{"compound": "Fe₁₂Co₂Zn₃O₂₄", "space_group": "Imm2", "method": "r²SCAN+U", "other spins edge below the valence band top [eV]": 0.19, "other spins edge above the conduction band bottom [eV]": 1.02}
{"compound": "ordered Hf₀.₅Zr₀.₅Ag₃", "space_group": "Pmm2", "method": "DFT-r2SCAN", "absorption of a small sphere in water (400 to 700 nm) [μm²/μm³]": 21, "absorption of a small sphere in water (700 to 1350 nm) [μm²/μm³]": 5.5}
{"compound": "CuNi₃", "space_group": "R-3m", "method": "DFT-r2SCAN", "interband ε2 (3 eV)": 10, "interband ε2 (5 eV)": 5.7}
{"compound": "Ni₅YGe₂", "space_group": "Immm", "method": "DFT-r2SCAN", "resistivity times mean free path along worst axis [×10⁻¹⁶ Ω m²]": 20.9}